formula  symmetry  theory  E_f [eV/atom]  measured
Rb2CdO2  P2/c  r²SCAN  -1.2  -
Ba23ZnSb8(BO3)8  P3m1  HSEsol  -2.4  -
SrIr2As2  I4/mmm  r2SCAN+rVV10  -0.7  -
RbThZrP3  P21/m  HSEsol  -1.2  -
TlBa23W7ReO48  F-43m  r2SCANh  -2.7  -
LaTa2O6  C2/m  r²SCAN  -3.2  -
Ac2SbP  P6_3/mmc  r2SCAN+rVV10  -1.5  -
Sr3SiC2O4  Pnma  r²SCAN  -2.2  -
CsDyMgSe3  Cmcm  r²SCAN  -1.8  -
NaSiSe2  P-1  r2SCAN+rVV10  -0.9  -
MnHfTi4O12  Cmmm  r2SCAN+U  -3.1  -
Dy2Ru2BeSi3  Amm2  r²SCAN  -0.8  -
NaAg3O4  Pm-3n  r²SCAN  -0.5  -
Y2ScO3(OH)Se  R-3m  r2SCAN+rVV10  -3.1  -
Cd2Sb2Se3S2  R3m  r2SCAN+rVV10  -0.4  -
Co4Pt20SiP3  P4/mmm  r²SCAN  -0.3  -
Mg8TiHg5Zn2  Pmm2  r²SCAN  -0.1  -
Pd13Ge2  P-1  r²SCAN  -0.2  -
full-Heusler Fe2TaAl  Fm-3m  r²SCAN  -0.3  -
Ti2Nb4N3Cl4F2  C2/m  r2SCAN+D4  -1.8  -
CsTa2WS6  P6_3/mcm  r²SCAN  -1.3  -
Li2Ta7C6N2  P-3m1  r²SCAN  -0.8  -
Ni5B3  I4/mcm  r²SCAN  -0.2  -
Ba32Y15CuO48F16  Cm  r²SCAN  -3.4  -
LaThRu2  Pmmn  r²SCAN  -0.3  -
Ba2CuH4Cl  Ama2  r²SCAN  -0.9  -
Sc3C2F  Cmcm  GGA-PBEsol  -1.3  -
Zr8C7Sb2  P-3m1  GGA-PBEsol  -0.9  -
CeZnAsN  P4/nmm  r2SCAN+rVV10  -1.2  -
Cu3Sn  P-3m1  r2SCAN+rVV10  0.1  Cu3Sn (phase not stated): formation enthalpy = -8 kcal/mol (298 K)
Y4Th2Zr3O14Br2F2  P-3m1  r2SCAN+rVV10  -3.8  -
CsPb5ScO12  C2/m  r2SCAN+rVV10  -1.5  -